trigonal zirconium niobium beryllium boride (Zr₂NbBeB₅) (space group P3m1, #156) / r2SCAN / ρ(300 K) for 8 nm × 8 nm wire from r2SCAN 36.7 μΩ-cm
Dy3GaSn4 (space group P-6) / r2SCAN / ρ(300 K) for 8 nm × 8 nm wire from r2SCAN 56.9 μΩ-cm
hexagonal zirconium beryllium carbide (ZrBeC) (space group P6₃/mmc, #194) / r2SCAN / ρ(300 K) for 8 nm × 8 nm wire from r2SCAN 29.2 μΩ-cm
tetragonal zirconium silicon sulfide (space group P4/nmm, #129) / r2SCAN / ρ(300 K) for 8 nm × 8 nm wire from r2SCAN 58.1 μΩ-cm
La2Ni2I (space group C2) / r2SCAN / ρ(300 K) for 8 nm × 8 nm wire from r2SCAN 116.9 μΩ-cm
Hf2Be2C3 (space group R-3m) / r2SCAN / ρ(300 K) for 8 nm × 8 nm wire from r2SCAN 52.1 μΩ-cm
Ti4SiC2O (space group P63/mmc) / r2SCAN / ρ(300 K) for 8 nm × 8 nm wire from r2SCAN 81.8 μΩ-cm
tetragonal scandium hafnium carbide (ScHf₄C₅) (space group I4/m, #87) / r2SCAN / ρ(300 K) for 8 nm × 8 nm wire from r2SCAN 20.1 μΩ-cm
FeBe4Al (space group F-43m) / r2SCAN / ρ(300 K) for 8 nm × 8 nm wire from r2SCAN 33.2 μΩ-cm
hexagonal Ni-In-Ga compound Ni₉In₇Ga₂ (space group P6/mmm, #191) / r2SCAN / ρ(300 K) for 8 nm × 8 nm wire from r2SCAN 7.5 μΩ-cm
rhombohedral ScTi₂W₂MoC₆ (space group R3m, #160) / r2SCAN / ρ(300 K) for 8 nm × 8 nm wire from r2SCAN 104.6 μΩ-cm
tetragonal Hf₂GeSiTe₂ (space group P-4m2, #115) / r2SCAN / ρ(300 K) for 8 nm × 8 nm wire from r2SCAN 32.8 μΩ-cm
hexagonal Ni₂SbTe₂ (space group P6₃/mmc, #194) / r2SCAN / ρ(300 K) for 8 nm × 8 nm wire from r2SCAN 38.4 μΩ-cm
fluorite-type PtSn2 (space group Fm-3m) / r2SCAN / ρ(300 K) for 8 nm × 8 nm wire from r2SCAN 23.0 μΩ-cm
rhombohedral hafnium beryllium carbide (Hf₃Be₂C₄) (space group R-3m, #166) / r2SCAN / ρ(300 K) for 8 nm × 8 nm wire from r2SCAN 45.2 μΩ-cm
Hf2O (space group P-3m1) / r2SCAN / ρ(300 K) for 8 nm × 8 nm wire from r2SCAN 25.6 μΩ-cm
NaCl-type dysprosium monoarsenide / r2SCAN / ρ(300 K) for 8 nm × 8 nm wire from r2SCAN 106.5 μΩ-cm
hexagonal lithium magnesium hafnium boride (LiMgHfB₆) (space group P-6m2, #187) / r2SCAN / ρ(300 K) for 8 nm × 8 nm wire from r2SCAN 17.5 μΩ-cm
β1-NiZn (space group P4/mmm, #123) / r2SCAN / ρ(300 K) for 8 nm × 8 nm wire from r2SCAN 10.6 μΩ-cm
tetragonal cobalt rhodium silicide (CoRhSi₄) (space group I4₁/amd, #141) / r2SCAN / ρ(300 K) for 8 nm × 8 nm wire from r2SCAN 33.2 μΩ-cm
ScC (space group Pmmn) / r2SCAN / ρ(300 K) for 8 nm × 8 nm wire from r2SCAN 61.9 μΩ-cm
cubic Er-Mg-Hg compound Er₃MgHg₄ (space group Im-3m, #229) / r2SCAN / ρ(300 K) for 8 nm × 8 nm wire from r2SCAN 54.2 μΩ-cm
tetragonal Sc-Zr-Nb-Cu compound ScZrNb₄Cu₃ (space group P4/nmm, #129) / r2SCAN / ρ(300 K) for 8 nm × 8 nm wire from r2SCAN 43.7 μΩ-cm
hexagonal Rb-Ag-Au compound RbAg₃Au₂ (space group P6/mmm, #191) / r2SCAN / ρ(300 K) for 8 nm × 8 nm wire from r2SCAN 14.2 μΩ-cm
tetragonal dimolybdenum boride (space group I4/m, #87) / r2SCAN / ρ(300 K) for 8 nm × 8 nm wire from r2SCAN 35.9 μΩ-cm
V2H (space group C222) / r2SCAN / ρ(300 K) for 8 nm × 8 nm wire from r2SCAN 22.9 μΩ-cm
tetragonal Ni-Al compound NiAl₉ (space group P4/mmm, #123) / r2SCAN / ρ(300 K) for 8 nm × 8 nm wire from r2SCAN 9.4 μΩ-cm
NiAs-type PtSn / r2SCAN / ρ(300 K) for 8 nm × 8 nm wire from r2SCAN 16.3 μΩ-cm
hexagonal tantalum vanadium germanide (Ta₂V₃Ge) (space group P6₃/mmc, #194) / r2SCAN / ρ(300 K) for 8 nm × 8 nm wire from r2SCAN 88.0 μΩ-cm
Ni3PtZn4 (space group I4/mmm) / r2SCAN / ρ(300 K) for 8 nm × 8 nm wire from r2SCAN 11.0 μΩ-cm
tetragonal Y-Au-In compound Y₂Au₂In (space group P4/mbm, #127) / r2SCAN / ρ(300 K) for 8 nm × 8 nm wire from r2SCAN 29.9 μΩ-cm
Au2SnSb (space group P4/mmm) / r2SCAN / ρ(300 K) for 8 nm × 8 nm wire from r2SCAN 17.2 μΩ-cm